crystal; system; functional; remark; energy change per molecule on reaction of the gas with the uncoated surface (negative if energy is released) [eV]
H-terminated (111) face of diamond, one H on every top C atom; ordered monolayer of the alkene C6H12 (C-H* + R-CH=CH2 → C-CH2CH2R*, R = butyl), molecules packed at 5.21 per nm², 2 to a cell; optB88-vdW on rev-vdW-DF2 geometries; not checked against measurements; -0.75
pristine Pt(111); ordered monolayer of the amine C6H7N (R-NH2 → RNH2*, R = phenyl), molecules packed at 4.28 per nm², 2 to a cell; optB88-vdW on rev-vdW-DF2 geometries; "not checked against measurements; not every molecule is bonded to the surface"; -1.33